DFT results

With r2SCAN, we obtain for trigonal NaAgGa2O4 [P-3m1] a magnetic moment of 0.0 μ_B/atom.
With r2SCAN, we obtain for tetragonal AcPt2Zn4 [P4_2/mnm] a magnetic moment of 0.0 μ_B/atom.
Calculations on orthorhombic Pd7Se4 [P2_12_12] with r²SCAN+rVV10 yield a magnetic moment of 0.0 μ_B/atom.
With r2SCAN, we obtain for rhombohedral Sr4MoO6 [R-3c] a magnetic moment of 0.0 μ_B/atom.
Calculations on Li3Bi2(BO3)3 [P21/c] with r²SCANh yield a magnetic moment of 0.0 μ_B/atom.
Calculations on hexagonal ThIr3B2 [P6/mmm] with PBEsol yield a magnetic moment of 0.0 μ_B/atom.
Calculations on trigonal BiGaTeO6 [P-31c] with r2SCAN yield a magnetic moment of 0.0 μ_B/atom.
With HSEsol, we obtain for chalcopyrite MgSnAs2 [I-42d] a magnetic moment of 0.0 μ_B/atom.
With HSE06, we obtain for rhombohedral Lu2(CN2)3 [R32] a magnetic moment of 0.0 μ_B/atom.
Calculations on Cr2AlB2 MAB phase with r2SCAN yield a magnetic moment of 0.0 μ_B/atom.
Calculations on chalcopyrite CuBSe2 [I-42d] with rev-vdW-DF2 yield a magnetic moment of 0.0 μ_B/atom.
With r²SCAN+U+rVV10, we obtain for FeBrCl [Cmc21] a magnetic moment of 0.0 μ_B/atom.
With r²SCAN+rVV10, we obtain for orthorhombic C [Immm] a magnetic moment of 0.0 μ_B/atom.
Calculations on hexagonal Hf6NiSn2 [P-62m] with r2SCAN yield a magnetic moment of 0.0 μ_B/atom.
Calculations on tetragonal SnSe2 [I-42d] with HSE06+D3 yield a magnetic moment of 0.0 μ_B/atom.
Calculations on trigonal Yb9Sn3O2 [P-3m1] with r2SCAN yield a magnetic moment of 0.0 μ_B/atom.